Computed values

We ran r2SCAN+rVV10 on orthorhombic Cs2AsH (Cmcm) and found that its average Bader volume of Cs is 42.9 Å3, its average Bader volume of As is 49.4 Å3 and its average Bader volume of H is 11.1 Å3.
When monoclinic C6H14ClNO5 (P2_1) is calculated with r2SCAN+rVV10, the me* along b is 1.8 m₀, the electron effective mass me* at 12° to [101] is 1.8 m₀ and the electron effective mass me* at 6° to [10−1] is 5.0 m₀.